{"compound": "gaseous InCl3(py)", "system": "name: trichloro(pyridine)indium", "method": "ωB97X-D3(BJ)", "In Hirshfeld charge [e]": 0.53, "q_Hirshfeld per Cl atom [e]": -0.28, "Hirshfeld charge on the pyridine ligand [e]": 0.32}